Computed values

B3LYP-D4/C-PCM with no outer waters predicts that [Hf(C9H6NO)(OH)5]²⁻(aq) (pentagonal bipyramidal, singlet, ligand bound by 1 phenolic O and 1 ring N; ligand, in any protonation state: 8-hydroxyquinolinate) has a bond length from Hf to the ligand's phenolic O of 2.248 Å, a bond length from Hf to the ligand's ring N of 2.540 Å, a shortest bond length from Hf to hydroxide of 2.115 Å and a longest bond length from Hf to hydroxide of 2.148 Å.